DFT results

TcCuF₆ [R3̄], biaxially strained by -1.5% in the (0001) plane; AM05 (remark: doubtful: the average over energy may be far from the value at the Fermi level itself, and can even change the other way); density of states within about 0.2 eV of the Fermi level 1.472 states/eV per atom
SrBiCuS2Se [Cmcm]; SCAN; calculated smallest direct gap 1.347 eV